Calculations on an O atom (neighbours Zn at 1.85 Å (which has 3 O), Zn at 1.97 Å (5 O), In at 2.09 Å (5 O); 2.97 Å from the defect) at an O vacancy (charge +2; the missing O was bonded to 2 In, 1 Ga and 1 Zn; nearest metals Zn at 2.5 Å, In at 2.5 Å, Ga at 2.7 Å, In at 2.8 Å and Zn at 3.1 Å) in amorphous InGaZnO₄ (a-InGaZnO₄) (1 eV broadening, energies calibrated against the measured ZnO peak) with LAK with a full core hole on r2SCAN geometries (remark: not checked against measurements; a learned potential made the glass) yield an O K-edge σ_abs at peak 1 of 4 of 1.01 Mb, a cross section at the 2nd of 4 maxima in the O K-edge NEXAFS of 0.59 Mb, a photoabsorption cross-section σ at the 3rd of 4 O K-edge peaks of 0.55 Mb and a cross section at the 4th of 4 maxima in the O K-edge XANES of 0.50 Mb.